{"compound": "interstitial hydrogen in amorphous indium tin oxide (In:Sn = 1:1)", "method": "HSE06 hybrid DFT", "remark": "a learned potential made the glass; probably too shallow; leaves out levels buried in the valence band", "SD over sites of the filled KS level of H, q = -1 [eV]": 0.27}